Simulation summary

Crystal	Space group	Functional	Result
Sc6GeAs2Te3	C2/m	r2SCAN	3d orbital population per Sc atom (occupied states) 1.8; centroid of the occupied Sc 3d PDOS (EF = 0) -2.81 eV; 4s orbital population per Ge atom (occupied states) 1.5; centroid of the occupied Ge 4s PDOS (EF = 0) -8.68 eV; 4p orbital population per Ge atom (occupied states) 3.5; centroid of the occupied Ge 4p PDOS (EF = 0) -2.17 eV
Cs6Au3I2Br	C2/m	r²SCAN+rVV10	4p orbital population per Br atom (occupied states) 5.8; occupied Br 4p band center relative to the valence band maximum -1.29 eV
Ba2ZnBiP	P21/m	r²SCAN+rVV10	6p orbital population per Bi atom (occupied states) 4.7; occupied Bi 6p band center relative to the valence band maximum -1.71 eV; 3p orbital population per P atom (occupied states) 4.9; occupied P 3p band center relative to the valence band maximum -1.66 eV
GaNiRh2	P4/mmm	r2SCAN	4p orbital population per Ga atom (occupied states) 2.2; centroid of the occupied Ga 4p PDOS (EF = 0) -4.16 eV
Co3SrSi2	P6/mmm	r2SCAN	3d orbital population per Co atom (occupied states) 8.1; centroid of the occupied Co 3d PDOS (EF = 0) -1.53 eV; 3p orbital population per Si atom (occupied states) 3.1; centroid of the occupied Si 3p PDOS (EF = 0) -3.77 eV
AlNi4Ca2Si3	P-4m2	r2SCAN	3d orbital population per Ni atom (occupied states) 8.9; centroid of the occupied Ni 3d PDOS (EF = 0) -2.23 eV; 3p orbital population per Al atom (occupied states) 2.4; centroid of the occupied Al 3p PDOS (EF = 0) -3.51 eV; 3p orbital population per Si atom (occupied states) 3.3; centroid of the occupied Si 3p PDOS (EF = 0) -3.34 eV
AuPtNi2	Pmmm	r2SCAN	3d orbital population per Ni atom (occupied states) 8.8; centroid of the occupied Ni 3d PDOS (EF = 0) -1.83 eV; 5d orbital population per Pt atom (occupied states) 9.1; centroid of the occupied Pt 5d PDOS (EF = 0) -3.59 eV; 5d orbital population per Au atom (occupied states) 9.7; centroid of the occupied Au 5d PDOS (EF = 0) -4.81 eV
SnVY	P4/nmm	r2SCAN	5p orbital population per Sn atom (occupied states) 3.3; centroid of the occupied Sn 5p PDOS (EF = 0) -2.28 eV
InPbI2Cl	Cmcm	r²SCAN+rVV10	5p orbital population per I atom (occupied states) 5.2; occupied I 5p band center relative to the valence band maximum -1.79 eV; 3p orbital population per Cl atom (occupied states) 5.5; occupied Cl 3p band center relative to the valence band maximum -2.94 eV
Sn4Ga2Ba3	C2/m	r2SCAN	5s orbital population per Sn atom (occupied states) 1.4; centroid of the occupied Sn 5s PDOS (EF = 0) -7.43 eV; 5p orbital population per Sn atom (occupied states) 3.1; centroid of the occupied Sn 5p PDOS (EF = 0) -2.38 eV
Ag5Au4Zn4	I4/m	r2SCAN	4d orbital population per Ag atom (occupied states) 9.9; centroid of the occupied Ag 4d PDOS (EF = 0) -5.16 eV; 5d orbital population per Au atom (occupied states) 9.8; centroid of the occupied Au 5d PDOS (EF = 0) -4.73 eV; 3d orbital population per Zn atom (occupied states) 10; centroid of the occupied Zn 3d PDOS (EF = 0) -7.80 eV
Al7Ni4La3	C2/m	r2SCAN	3p orbital population per Al atom (occupied states) 2.2; centroid of the occupied Al 3p PDOS (EF = 0) -3.00 eV
PaOSeI	R3m	r²SCAN+rVV10	6d orbital population per Pa atom (occupied states) 2.0; occupied Pa 6d band center relative to the valence band maximum -3.90 eV; 5f orbital population per Pa atom (occupied states) 1.6; occupied Pa 5f band center relative to the valence band maximum -2.34 eV; 2p orbital population per O atom (occupied states) 4.5; occupied O 2p band center relative to the valence band maximum -4.80 eV
ordered Hf0.5Zr0.5Co	P4/mmm	r2SCAN	5d orbital population per Hf atom (occupied states) 3.2; centroid of the occupied Hf 5d PDOS (EF = 0) -2.59 eV; 4d orbital population per Zr atom (occupied states) 3.2; centroid of the occupied Zr 4d PDOS (EF = 0) -2.45 eV; 3d orbital population per Co atom (occupied states) 7.7; centroid of the occupied Co 3d PDOS (EF = 0) -2.48 eV
ZrSbS4	C2/m	r²SCAN+rVV10	4d orbital population per Zr atom (occupied states) 2.6; 5s orbital population per Sb atom (occupied states) 1.7; centroid of the occupied Sb 5s PDOS (EF = 0) -9.40 eV; 5p orbital population per Sb atom (occupied states) 2.3; 3p orbital population per S atom (occupied states) 4.6; centroid of the occupied S 3p PDOS (EF = 0) -2.83 eV
Ge2OF4	Cc	r²SCAN+rVV10	2p orbital population per F atom (occupied states) 5.5; occupied F 2p band center relative to the valence band maximum -4.15 eV
SnCrAgS4	Imma	r2SCAN	4d orbital population per Ag atom (occupied states) 9.8; occupied Ag 4d band center relative to the valence band maximum -3.11 eV; 3d orbital population per Cr atom (occupied states) 4.6; occupied Cr 3d band center relative to the valence band maximum -2.16 eV; 5s orbital population per Sn atom (occupied states) 1.2; occupied Sn 5s band center relative to the valence band maximum -8.01 eV
WBiYO6	P-31c	r2SCAN	4d orbital population per Y atom (occupied states) 1.1; occupied Y 4d band center relative to the valence band maximum -3.74 eV; 6s orbital population per Bi atom (occupied states) 1.8; occupied Bi 6s band center relative to the valence band maximum -8.71 eV; 6p orbital population per Bi atom (occupied states) 1.2; occupied Bi 6p band center relative to the valence band maximum -4.61 eV
Ni7ZnAs2	I4/mmm	r2SCAN	4p orbital population per As atom (occupied states) 3.9; centroid of the occupied As 4p PDOS (EF = 0) -5.22 eV
Sc4CSeS2	P2/m	r2SCAN	3p orbital population per S atom (occupied states) 4.8; centroid of the occupied S 3p PDOS (EF = 0) -4.89 eV
CaGaSi	I41md	r2SCAN	4s orbital population per Ga atom (occupied states) 1.1; centroid of the occupied Ga 4s PDOS (EF = 0) -7.55 eV; 4p orbital population per Ga atom (occupied states) 2.7; centroid of the occupied Ga 4p PDOS (EF = 0) -3.30 eV; 3p orbital population per Si atom (occupied states) 3.3; centroid of the occupied Si 3p PDOS (EF = 0) -3.01 eV
AlAuMgCa	Amm2	r2SCAN	5d orbital population per Au atom (occupied states) 9.7; centroid of the occupied Au 5d PDOS (EF = 0) -5.42 eV; 3p orbital population per Al atom (occupied states) 3.0; centroid of the occupied Al 3p PDOS (EF = 0) -2.49 eV
Ni5BaSi3	Cmcm	r2SCAN	5p orbital population per Ba atom (occupied states) 5.9; centroid of the occupied Ba 5p PDOS (EF = 0) -12.97 eV; 3d orbital population per Ni atom (occupied states) 8.9; centroid of the occupied Ni 3d PDOS (EF = 0) -2.18 eV; 3p orbital population per Si atom (occupied states) 3.2; centroid of the occupied Si 3p PDOS (EF = 0) -3.67 eV
LaNiSb	P63/mmc	r2SCAN	5s orbital population per Sb atom (occupied states) 1.5; centroid of the occupied Sb 5s PDOS (EF = 0) -9.78 eV; 5p orbital population per Sb atom (occupied states) 3.7; centroid of the occupied Sb 5p PDOS (EF = 0) -3.08 eV
Ni2MnPtO8	P2/m	r²SCAN+U	2p orbital population per O atom (occupied states) 4.9; centroid of the occupied O 2p PDOS (EF = 0) -3.69 eV
Mg2SiO4	Fddd	r2SCAN	3p orbital population per Si atom (occupied states) 0.9; occupied Si 3p band center relative to the valence band maximum -3.90 eV; 2p orbital population per O atom (occupied states) 5.3; occupied O 2p band center relative to the valence band maximum -2.31 eV
C15H15IN2O4	Cc	r²SCAN+rVV10	2p orbital population per N atom (occupied states) 3.3; occupied N 2p band center relative to the valence band maximum -5.58 eV; 5p orbital population per I atom (occupied states) 4.9; occupied I 5p band center relative to the valence band maximum -1.72 eV
ZnTa4Te4Se4	F-43m	r²SCAN+rVV10	3d orbital population per Zn atom (occupied states) 10; occupied Zn 3d band center relative to the valence band maximum -7.05 eV; 5d orbital population per Ta atom (occupied states) 3.9; occupied Ta 5d band center relative to the valence band maximum -2.54 eV; 5s orbital population per Te atom (occupied states) 1.8; occupied Te 5s band center relative to the valence band maximum -11.14 eV
ZnRhSr3	Pmmn	r2SCAN	4d orbital population per Rh atom (occupied states) 9.1; centroid of the occupied Rh 4d PDOS (EF = 0) -1.80 eV; 3d orbital population per Zn atom (occupied states) 10; centroid of the occupied Zn 3d PDOS (EF = 0) -7.34 eV
FeTlRb2O4	I-4	r²SCAN+U	4p orbital population per Rb atom (occupied states) 5.9; occupied Rb 4p band center relative to the valence band maximum -9.88 eV; 6s orbital population per Tl atom (occupied states) 0.8; occupied Tl 6s band center relative to the valence band maximum -5.40 eV; 6p orbital population per Tl atom (occupied states) 0.8; occupied Tl 6p band center relative to the valence band maximum -2.84 eV
C16H8Cl2CuN2O4	P21	r²SCAN+rVV10	2p orbital population per C atom (occupied states) 2.5; occupied C 2p band center relative to the valence band maximum -5.61 eV; 2p orbital population per O atom (occupied states) 4.6; occupied O 2p band center relative to the valence band maximum -4.06 eV; 3p orbital population per Cl atom (occupied states) 5.1; occupied Cl 3p band center relative to the valence band maximum -3.50 eV
SnCuEr	P63/mmc	r2SCAN	5p orbital population per Sn atom (occupied states) 3.4; centroid of the occupied Sn 5p PDOS (EF = 0) -2.71 eV